Simulation summary

LAK on r2SCAN geometries predicts that the O atom (of those within 4 Å) whose 1s level changes most at interstitial H (charge -1) in In-Ga-Zn oxide (amorphous, 10:1:1 metal atomic ratio) (remark: such values missed their lab check; a learned potential made the glass; some sites include a lasting rearrangement of the glass; most sites probably have a lower form) has a size of the quadrupole coupling C_Q of ¹⁷O (mean over the 3 sites where it's bonded to 4 In) of 1.72 MHz.